Calculated properties

At the HSE06 level, Au2Ag7Ga2(110) [C2/m] (9.3 Å thin film) shows a N(E) within ~0.2 eV of EF of 0.281 states/eV per atom.
At the LDA level, Pt2Ag(100) [P2_1/m] (8.1 Å thin film) shows a N(E) within ~0.2 eV of EF of 1.222 states/eV per atom.
At the LDA level, Pt2CuZn [I4/mmm] shows a N(E) within ~0.2 eV of EF of 0.360 states/eV per atom and an average band velocity magnitude at EF of 7.815 10⁵ m/s.
According to PBEsol, Ti4InSbN2(11-20) [P-6m2] (6.3 Å thin film) has a N(E) within ~0.2 eV of EF of 0.649 states/eV per atom.
According to HISS, Hf3GaN(110) [Cmcm] (6.4 Å thin film) has a N(E) within ~0.2 eV of EF of 0.439 states/eV per atom.
According to PBEsol, ZrTa2C3 [I4/mmm] has a N(E) within ~0.2 eV of EF of 0.298 states/eV per atom.
At the r²SCAN level, InBP2 [P3m1] shows a N(E) within ~0.2 eV of EF of 0.099 states/eV per atom.
At the r²SCAN level, the (110) surface of Ta2Ru [P4/mmm] (4.5 Å film) (remark: doubtful) shows a N(E) within ~0.2 eV of EF of 0.937 states/eV per atom.
At the PBEsol level, a film, in (101) orientation, of WRh3Al2 (~11 Å slab cut parallel to {301} of the tetragonal parent structure, with Ti occupying the outermost Al sites) shows a N(E) within ~0.2 eV of EF of 0.626 states/eV per atom.
According to HSE06, SrPtAgGa2(100) [P4/nmm] (8.8 Å thin film) (remark: doubtful) has a N(E) within ~0.2 eV of EF of 0.464 states/eV per atom.
According to r²SCAN, the (110) surface of Y2ZnAl [Fm-3m] (7.5 Å film) (remark: doubtful) has a N(E) within ~0.2 eV of EF of 0.671 states/eV per atom.
At the r²SCAN+SOC level, TaSiC2(010) [Cm] (6.5 Å thin film) (remark: doubtful) shows a N(E) within ~0.2 eV of EF of 0.135 states/eV per atom.
According to PBEsol, Co4Pd [P-3m1] has a N(E) within ~0.2 eV of EF of 0.838 states/eV per atom, a spin polarisation of the electronic states near the Fermi level of -59.86 %, an arithmetic mean of the Voigt and Reuss shear moduli of 105.2 GPa, an isotropic Young's modulus in the Voigt–Reuss–Hill (VRH) scheme of 274.0 GPa, a C11 of 394.3 GPa and a C12 of 172.0 GPa.
At the r²SCAN+rVV10 level, a 2D form of RuI3 [R-3] (3-layer) shows a N(E) within ~0.2 eV of EF of 1.086 states/eV per atom.
At the r²SCAN level, a film, in (001) orientation, of MoNiB2 (~13 Å thick, indexed on the ordered crystal's axes, outermost Ni replaced by Ir) shows a N(E) within ~0.2 eV of EF of 0.358 states/eV per atom.
According to HSE06, Hf3RhCo2 [P4/mmm] has a N(E) within ~0.2 eV of EF of 0.407 states/eV per atom, a spin polarisation of the electronic states near the Fermi level of 51.35 % and a max. atomic spin moment ms of 1.753 Bohr magnetons.
At the TM level, Ba2Pt4InSn(10-10) [P-3m1] (8.0 Å thin film) (remark: doubtful) shows a N(E) within ~0.2 eV of EF of 0.393 states/eV per atom.
At the HSEsol level, BaIrIn2(11-20) [R3m] (4.7 Å thin film) shows a N(E) within ~0.2 eV of EF of 0.670 states/eV per atom.
According to HSE06, HfAgCuIn [F-43m] has a N(E) within ~0.2 eV of EF of 0.280 states/eV per atom and an average band velocity magnitude at EF of 8.686 10⁵ m/s.
According to optB88-vdW, LuAlSi(110) [Cmcm] (14.7 Å thin film) has a N(E) within ~0.2 eV of EF of 0.417 states/eV per atom.
At the PBEsol level, Zr5RhZn4(110) [P4/mmm] (9.4 Å thin film) shows a N(E) within ~0.2 eV of EF of 0.965 states/eV per atom.
At the PBEsol level, Mg3Rh2Zn4(100) [C2/m] (16.6 Å thin film) shows a N(E) within ~0.2 eV of EF of 0.348 states/eV per atom.
At the PBEsol level, Sc3BC3(110) [P4/mmm] (7.0 Å thin film) shows a N(E) within ~0.2 eV of EF of 0.224 states/eV per atom.
According to PBEsol, Ca2Cu3Zn(10-10) [P6_3/mmc] (13.8 Å thin film) has a N(E) within ~0.2 eV of EF of 0.557 states/eV per atom.
According to r²SCAN, the (001) surface of Co5Pt6Ni [Immm] (11.3 Å film) has a N(E) within ~0.2 eV of EF of 0.806 states/eV per atom, a spin polarisation of the electronic states near the Fermi level of -54.60 % and a max. atomic spin moment ms of 2.243 Bohr magnetons.
At the HSE06 level, Au2Ag7(10-10) [P-62m] (13.7 Å thin film) shows a N(E) within ~0.2 eV of EF of 0.261 states/eV per atom.
At the HSE06 level, HfCoSi(010) [Pnma] (9.5 Å thin film) shows a N(E) within ~0.2 eV of EF of 0.351 states/eV per atom.
According to HISS, a 2D form of HfTaSe2Te2 [C2/m] (thickness 1 layer) (remark: doubtful) has a N(E) within ~0.2 eV of EF of 0.358 states/eV per atom.
According to r²SCAN+SOC, Fe [R-3m] has a N(E) within ~0.2 eV of EF of 1.257 states/eV per atom.
At the MS-B86bl level, a 2D form of TaCoTe5 [Cmcm] (2-layer) shows a N(E) within ~0.2 eV of EF of 0.490 states/eV per atom.
At the PBEsol level, Pt4Ni [I4/m] shows a N(E) within ~0.2 eV of EF of 1.773 states/eV per atom, a spin polarisation of the electronic states near the Fermi level of -19.71 % and a max. atomic spin moment ms of 0.576 Bohr magnetons.
According to LDA, Mg3Ga(10-11) [R-3m] (10.4 Å thin film) (remark: doubtful: the cells may differ in a second way, such as a distortion that only some of them made, so their differences needn't come from the stated change) has a N(E) within ~0.2 eV of EF of 0.338 states/eV per atom.